{"compound": "Ba4NTe2Cl", "space_group": "P4mm", "method": "hybrid DFT (HSE06)", "calculated band gap [eV]": 1.45}
{"compound": "Cu3SBr", "space_group": "Fmm2, No. 42", "method": "DFT (r2SCAN)", "net magnetic moment [μB per atom]": 0.00}